Simulation summary

- Nb3Au (No. 223): DFT-PBE (remark: doubtful: it includes the strain energy of another functional's geometry) formation energy -0.10 eV atom⁻¹
- TiNbGeSi3 (No. 5): DFT-r2SCAN (remark: doubtful: it includes the strain energy of another functional's geometry) formation energy -0.45 eV atom⁻¹
- GeBi2Sb2Te7 (No. 164): DFT (LDA) (remark: doubtful: it includes the strain energy of another functional's geometry) formation energy -0.14 eV atom⁻¹
- Mg6CdZnO8 (Cmmm): DFT-PBEsol (remark: doubtful: it includes the strain energy of another functional's geometry) formation energy -2.34 eV atom⁻¹
- PtNiSi (No. 216): DFT-PBEsol formation energy -0.21 eV atom⁻¹
- Nb4VCr2N7 (No. 12): vdW-DF-cx (remark: doubtful: it includes the strain energy of another functional's geometry) formation energy -1.05 eV atom⁻¹
- TaIrO4 (No. 14): DFT-r2SCAN formation energy -1.94 eV atom⁻¹
- TaVCo6 (P-6m2): MACE-MPA-0 (machine-learned potential) formation energy -0.16 eV atom⁻¹
- GeSe2O6 (No. 14): DFT-r2SCAN formation energy -1.16 eV atom⁻¹
- PbSiGe2 (No. 115): DFT (LDA) (remark: doubtful: it includes the strain energy of another functional's geometry) formation energy 0.22 eV atom⁻¹
- SrCaNb2O6 (No. 123): DFT (LDA) (remark: doubtful: it includes the strain energy of another functional's geometry) formation energy -3.35 eV atom⁻¹
- ZnNiO2 (No. 166): DFT-PBE formation energy -0.90 eV atom⁻¹
- Ba2OTe (No. 166): SevenNet-0 (machine-learned potential) formation energy -2.03 eV atom⁻¹
- Co4IrSi10 (C2/m): DFT-PBE formation energy -0.46 eV atom⁻¹
- Ni2Ag3Al3 (No. 99): DFT-PBEsol formation energy -0.11 eV atom⁻¹
- Co3PdGeSi3 (R3): DFT (LDA) (remark: doubtful: it includes the strain energy of another functional's geometry) formation energy -0.50 eV atom⁻¹